formula; symmetry; theory; result
Sr-Au-Ga compound Sr2Au3Ga; Fmmm, #69; r2SCAN; "spectral width of the indefinite-permittivity range 0.00 eV; average imaginary part of the interband relative permittivity (800–2500 nm) 22"
thallium lead neptunium oxide Tl2PbNp3O12; R-3m, #166; r2SCAN; magnetic moment per atom 0.06 Bohr magnetons per atom
Ti-Ni-Cu compound TiNi2Cu2; Immm, #71; r2SCAN; worst-axis ρ0λ 12.2 ×10⁻¹⁶ Ω m²
tantalum platinum telluride Ta2PtTe6; C2/m, #12; r2SCAN+rVV10; V/N 27.5 Å3/atom
Li2Tl(CO3)(PO4); P21/m; r2SCAN; "NN C–O separation 1.27 Å; NN P–O separation 1.54 Å; NN Li–O separation 1.98 Å; NN Tl–O separation 2.18 Å"
La2MnIr3; R-3m; r2SCAN; worst-axis ρ0λ 20.8 ×10⁻¹⁶ Ω m²
strontium calcium tin nitride SrCa6Sn3N2; Cmmm, #65; r2SCAN; "imaginary part of the dielectric constant due to interband transitions at 0.5 eV 14; imaginary part of the dielectric constant due to interband transitions at 0.75 eV 4.6; imaginary part of the dielectric constant due to interband transitions at 1 eV 5.6; imaginary part of the dielectric constant due to interband transitions at 1.25 eV 7.2; imaginary part of the dielectric constant due to interband transitions at 1.5 eV 12; imaginary part of the dielectric constant due to interband transitions at 2 eV 11"
CaAgBiTe3; P21/m; r2SCAN+rVV10; V/N 30.7 Å3/atom
La-Cu-Al compound LaCuAl4; Cmcm, #63; r2SCAN; "Drude plasma frequency 4.12 eV; rms band velocity at the Fermi level 6.63 ×10⁵ m/s; ρ0λ product 21.2 ×10⁻¹⁶ Ω m²; smallest principal plasma frequency 3.60 eV; maximum plasma frequency 4.56 eV; resistivity–mean free path product along the best axis 17.4 ×10⁻¹⁶ Ω m²"
Na2B2S7; C2/c, #15; r2SCAN; enthalpy of formation -0.67 eV per atom
Sr-Rh-Sn compound Sr2Rh3Sn4; Fmmm, #69; r2SCAN; "L* value 79; a* coordinate in CIELAB color space -1; color parameter b* 2; chroma C* 2"
ZnRhSnS4; Imma; r2SCAN; "shear modulus G 30.4 GPa; Young's modulus 81.4 GPa; Poisson's ratio ν 0.34; crystal density 5.03 g/cc; bulk modulus B 84.2 GPa; universal anisotropy 1.1"
Ni2In-type dirubidium sulfide; -; r2SCAN+rVV10; bulk modulus K 22 GPa
ZrGeO4; I41/a; r2SCAN; "average Bader volume of Zr 9.7 Å3; average Bader volume of Ge 6.8 Å3; average Bader volume of O 11.6 Å3"
Ti4ZnGeC2; P-6m2; r2SCAN; "Ti 3d orbital occupancy per atom 2.9; occupied Ti 3d band center relative to the Fermi level -2.32 eV; Zn 3d orbital occupancy per atom 9.9; occupied Zn 3d band center relative to the Fermi level -6.77 eV; Ge 4s orbital occupancy per atom 1.5; occupied Ge 4s band center relative to the Fermi level -8.68 eV"
Th-Pt compound Th3Pt; Cmcm, #63; r2SCAN; V/N 28.9 Å3/atom